At the r²SCAN level, In2AlAs2Sb (I-4m2) shows a me* of 0.04 m_0.